DFT results

We ran HSE06 on the vacancy–carbon complex (Vac_Ga–C_As) in GaAs (total spin moment of 0 μB in the 0 charge state and 1 μB in the -1 charge state, with a metastable structure in the -1 charge state) (remark: the same atoms are lower as another defect; the pair isn't bound at some charges; other motions may carry the capture; one vibration describes it poorly; such barriers missed their lab check, and real ones can be far lower) and found that its Marcus capture barrier (hole capture at charge -1) is 0.28 eV.

When scandium on the boron site in cubic BAs (total magnetization (μB): 1 for q = +1, 0 for q = 0) is calculated with DD-r2SCAN (remark: it has rearranged away from the named sites; other motions may carry the capture; from an extrapolated curve; such barriers missed their lab check, and real ones can be far lower), the Marcus capture barrier (electron capture at charge +1) is 1.08 eV.

When interstitial tellurium in CdTe (total magnetization (μB): 1 for q = +1, 0 for q = 0) is calculated with DD-r2SCAN (remark: such barriers missed their lab check, and real ones can be far lower), the Marcus capture barrier (electron capture at charge +1) is 1.16 eV and the Marcus capture barrier (hole capture at charge 0) is 0.02 eV.

When aluminum on the germanium site in quartz-type GeO2 (total spin moment of 2 μB in the +1 charge state and 1 μB in the 0 charge state, with a metastable structure in the 0 charge state) is calculated with HISS (remark: the carrier changes its orbital on the way; such barriers missed their lab check, and real ones can be far lower), the Marcus capture barrier (hole capture at charge 0) is 0.01 eV.

When manganese on the yttrium site in cubic Y2O3 (at the Y site with 6 O neighbors (average distance 2.28 Å), spin moment 3 μB in the +1 charge state and 4 μB in the 0 charge state) is calculated with HSE06 (remark: such barriers missed their lab check, and real ones can be far lower), the Marcus capture barrier (electron capture at charge +1) is 0.75 eV.

When vanadium on the zirconium site in monoclinic ZrO2 (total magnetization (μB): 1 for q = 0, 2 for q = -1) is calculated with HSE06 (remark: the carrier changes its orbital on the way; the host also self-traps holes; such barriers missed their lab check, and real ones can be far lower), the Marcus capture barrier (hole capture at charge -1) is 0.28 eV.

When Au on Si's site next to interstitial Na in diamond cubic Si in Fd-3m (net spin 1 μB at charge +1 and 0 μB at charge 0) is calculated with r²SCAN (remark: the spin is unsure; other motions may carry the capture; from an extrapolated curve; such barriers missed their lab check, and real ones can be far lower), the Marcus capture barrier (electron capture at charge +1) is 0.69 eV.

We ran r²SCAN on the silicon–aluminum complex (Si_N–Al_Si) in beta-Si3N4 in P6_3/m (N site with 3 Si ligands, mean bond length 1.73 Å, net spin moment 1 μB when the charge is +3 and 0 μB when it is +2, metastable geometry at charge +3) (remark: it has rearranged away from the named sites; one charge is never the lowest (negative U); one charge would lose its carrier to a band; from an extrapolated curve; such barriers missed their lab check, and real ones can be far lower) and found that its Marcus capture barrier (hole capture at charge +2) is 0.49 eV.

When the vacancy–arsenic complex (Vac_Si–As_Si) in 4H-SiC (both on k sites of Si, spin moment 2 μB in charge state -1 and 1 μB in charge state -2) is calculated with r²SCAN (remark: the spin is unsure; such barriers missed their lab check, and real ones can be far lower), the Marcus capture barrier (electron capture at charge -1) is 0.12 eV and the Marcus capture barrier (hole capture at charge -2) is 2.45 eV.

We ran HSE06 on arsenic on the oxygen site in alpha-Al2O3 (total spin moment of 0 μB in the +3 charge state and 1 μB in the +2 charge state, with a metastable structure in the +2 charge state) (remark: it has rearranged away from the named sites; one charge is never the lowest (negative U); such barriers missed their lab check, and real ones can be far lower) and found that its Marcus capture barrier (electron capture at charge +3) is 0.43 eV, its classical capture barrier from the configuration-coordinate curves (hole capture at charge +2) is 1.04 eV and its Marcus capture barrier (hole capture at charge +2) is 0.90 eV.

We ran HSE06 on N on O's site next to a vacancy of O in monoclinic HfO2 in P21/c (on the O site with 4 Hf neighbours at a mean 2.20 Å and the O site with 4 Hf neighbours at a mean 2.20 Å, net spin 0 μB at charge -1 and 1 μB at charge -2, in a metastable form at charge -2) (remark: the pair isn't bound at some charges; from an extrapolated curve; such barriers missed their lab check, and real ones can be far lower) and found that its Marcus capture barrier (electron capture at charge -1) is 0.15 eV.

When Ag on Al's site in wurtzite AlN in P63mc (net spin 1 μB at charge -1 and 0 μB at charge -2) is calculated with HSE06 (remark: the carrier changes its orbital on the way; such barriers missed their lab check, and real ones can be far lower), the Marcus capture barrier (electron capture at charge -1) is 2.44 eV and the Marcus capture barrier (hole capture at charge -2) is 1.25 eV.

We ran HSE06 on the vacancy–phosphorus complex (Vac_Si–P_Si) in zinc-blende SiGe (ordered-alloy cell, N↑ − N↓ equivalent to 2 μB with defect charge -1 and 1 μB with defect charge -2) (remark: the same atoms are lower as another defect; the spin is unsure; such barriers missed their lab check, and real ones can be far lower) and found that its Marcus capture barrier (electron capture at charge -1) is 0.01 eV and its Marcus capture barrier (hole capture at charge -2) is 0.61 eV.

We ran HISS on the hydrogen–tungsten complex (H_i–W_Hf) in ZrHfO4 in Pc (total spin moment of 1 μB in the 0 charge state and 2 μB in the -1 charge state, with a metastable structure in the 0 charge state) (remark: the host also self-traps holes; such barriers missed their lab check, and real ones can be far lower) and found that its Marcus capture barrier (hole capture at charge -1) is 2.24 eV.

When arsenic on the oxygen site in c-In2O3 (total magnetization (μB): 1 for q = +2, 0 for q = +1) is calculated with DD-r2SCAN (remark: it has rearranged away from the named sites; one charge is never the lowest (negative U); the host also self-traps holes; such barriers missed their lab check, and real ones can be far lower), the Marcus capture barrier (hole capture at charge +1) is 0.41 eV.

We ran HSE06 on germanium on the titanium site in anatase TiO2 (total magnetization (μB): 1 for q = +1, 0 for q = 0) (remark: from an extrapolated curve; such barriers missed their lab check, and real ones can be far lower) and found that its Marcus capture barrier (electron capture at charge +1) is 0.61 eV.

When tin on the zinc site in ZnTe (total magnetization (μB): 0 for q = +2, 1 for q = +1) is calculated with HISS (remark: such barriers missed their lab check, and real ones can be far lower), the Marcus capture barrier (electron capture at charge +2) is 1.20 eV, the classical capture barrier from the configuration-coordinate curves (hole capture at charge +1) is 0.30 eV and the Marcus capture barrier (hole capture at charge +1) is 0.22 eV.

When Cr on In's site in zinc-blende InP in F-43m (net spin 3 μB at charge 0 and 4 μB at charge -1) is calculated with HISS (remark: such barriers missed their lab check, and real ones can be far lower), the Marcus capture barrier (electron capture at charge 0) is 0.78 eV and the Marcus capture barrier (hole capture at charge -1) is 0.25 eV.

We ran HSE06 on chromium on the zinc site in sphalerite (ZnS) (total magnetization (μB): 3 for q = +1, 4 for q = 0) (remark: such barriers missed their lab check, and real ones can be far lower) and found that its Marcus capture barrier (electron capture at charge +1) is 2.25 eV, its classical capture barrier from the configuration-coordinate curves (hole capture at charge 0) is 0.10 eV and its Marcus capture barrier (hole capture at charge 0) is 0.08 eV.

We ran DD-r2SCAN on P on Si's site in Si2N2O in Cmc21 (net spin 0 μB at charge -1 and 1 μB at charge -2) (remark: it has rearranged away from the named sites; one charge is never the lowest (negative U); one vibration describes it poorly; from an extrapolated curve; such barriers missed their lab check, and real ones can be far lower) and found that its Marcus capture barrier (electron capture at charge -1) is 0.25 eV.

We ran DD-r2SCAN on carbon on the oxygen site in tetragonal rutile SnO2 (total spin moment of 1 μB in the +5 charge state and 0 μB in the +4 charge state, with a metastable structure in the +4 charge state) (remark: it has rearranged away from the named sites; one charge is never the lowest (negative U); the same atoms are lower as another defect; an unsure charge correction; such barriers missed their lab check, and real ones can be far lower) and found that its Marcus capture barrier (electron capture at charge +5) is 0.33 eV, its classical capture barrier from the configuration-coordinate curves (hole capture at charge +4) is 0.15 eV and its Marcus capture barrier (hole capture at charge +4) is 0.27 eV.

We ran HSE06 on a substitutional yttrium dopant in cubic C in Fd-3m (total magnetization (μB): 1 for q = 0, 0 for q = -1) (remark: the carrier changes its orbital on the way; such barriers missed their lab check, and real ones can be far lower) and found that its Marcus capture barrier (hole capture at charge -1) is 2.17 eV.

When zinc on the copper site in cubic Cu2O in Pn-3m (total magnetization (μB): 0 for q = +1, 1 for q = 0) is calculated with HISS (remark: such barriers missed their lab check, and real ones can be far lower), the Marcus capture barrier (hole capture at charge 0) is 1.22 eV.

When Zn on Ga's site next to a vacancy of Ga in wurtzite GaN in P63mc (net spin 2 μB at charge 0 and 3 μB at charge -1, in a metastable form at charge 0) is calculated with HSE06 (remark: the same atoms are lower as another defect; may be a broken-symmetry spin state; the spin is unsure; the carrier's state changes on the way, so the curve is extrapolated; the carrier changes its orbital on the way; such barriers missed their lab check, and real ones can be far lower), the Marcus capture barrier (electron capture at charge 0) is 1.48 eV.